* CoAlGe [P4/nmm], +2% (110) biaxial strain, out-of-plane dimension fixed: PBEsol+DMFT largest screened d-shell local moment in the paramagnetic phase 0.304 μ_B, largest unscreened (instantaneous) d-shell local moment 1.368 μ_B, QP mass enhancement 1.528
* Co₃Ga₂Ge [Cmmm]: PBEsol+DMFT largest screened d-shell local moment in the paramagnetic phase 0.320 μ_B, largest unscreened (instantaneous) d-shell local moment 1.379 μ_B, QP mass enhancement 1.612
* Ti₂TaMo₃ [P4mm]: PBEsol+DMFT largest screened d-shell local moment in the paramagnetic phase 0.141 μ_B, largest unscreened (instantaneous) d-shell local moment 1.757 μ_B, QP mass enhancement 1.106
* L12 Fe₃Pt [Pm3̄m], ε_biax = -2.4% in the (110) plane: PBEsol+DMFT largest screened d-shell local moment in the paramagnetic phase 2.276 μ_B, largest unscreened (instantaneous) d-shell local moment 2.644 μ_B
* NiCu3In2 [P-3m1], +1.2% biaxial strain in the (10-10) plane: PBEsol+DMFT largest screened d-shell local moment in the paramagnetic phase 0.043 μ_B, largest unscreened (instantaneous) d-shell local moment 0.937 μ_B, QP mass enhancement 1.135
* Gd₂MnFe₂ [Immm]: PBEsol+DMFT largest screened d-shell local moment in the paramagnetic phase 0.791 μ_B, largest unscreened (instantaneous) d-shell local moment 2.224 μ_B, QP mass enhancement 1.798
* IrRh₂Pt [I4/mmm]: PBEsol+DMFT largest screened d-shell local moment in the paramagnetic phase 0.130 μ_B, largest unscreened (instantaneous) d-shell local moment 1.301 μ_B, QP mass enhancement 1.118
* MoZn7 [Fm-3m]: PBEsol+DMFT largest screened d-shell local moment in the paramagnetic phase 0.189 μ_B, largest unscreened (instantaneous) d-shell local moment 1.737 μ_B, QP mass enhancement 1.111
* TiO2-II [Pbcn], -1.5% biaxial strain in the (001) plane, other dimensions held: PBEsol+DMFT largest screened d-shell local moment in the paramagnetic phase 0.035 μ_B, largest unscreened (instantaneous) d-shell local moment 1.157 μ_B
* TaNbAsSb [Imm2]: PBEsol+DMFT largest screened d-shell local moment in the paramagnetic phase 0.000 μ_B, largest unscreened (instantaneous) d-shell local moment 1.751 μ_B, QP mass enhancement 1.056
* CaLaNb₂O₆ [R32]: PBEsol+DMFT largest screened d-shell local moment in the paramagnetic phase 0.382 μ_B, largest unscreened (instantaneous) d-shell local moment 1.570 μ_B, QP mass enhancement 1.359
* Co7Ga [Fm-3m]: PBEsol+DMFT largest screened d-shell local moment in the paramagnetic phase 0.785 μ_B, largest unscreened (instantaneous) d-shell local moment 1.653 μ_B, QP mass enhancement 2.244
* ScPdP [F4̄3m]: PBEsol+DMFT largest screened d-shell local moment in the paramagnetic phase 0.000 μ_B, largest unscreened (instantaneous) d-shell local moment 0.794 μ_B
* BaSrFe₂C₆ [Fm3̄m], using the BaSrFe₂O₆ cell parameters: PBEsol+DMFT largest screened d-shell local moment in the paramagnetic phase 0.286 μ_B, largest unscreened (instantaneous) d-shell local moment 1.657 μ_B, QP mass enhancement 1.104
* HfW₂TiSi₄ [Pm]: PBEsol+DMFT largest screened d-shell local moment in the paramagnetic phase 0.027 μ_B, largest unscreened (instantaneous) d-shell local moment 1.606 μ_B, QP mass enhancement 1.035
* SrCaRh2Zn [Imm2]: PBEsol+DMFT largest screened d-shell local moment in the paramagnetic phase 0.051 μ_B, largest unscreened (instantaneous) d-shell local moment 0.969 μ_B, QP mass enhancement 1.089